Q: What does optPBE-vdW give for monoclinic Mg11ScB4N12 (#8) (long dopant–dopant distance)?
A: The calculated widest gap in the density of states around EF is 0.968 eV and the calculated energy gap between occupied and unoccupied states is 0.968 eV.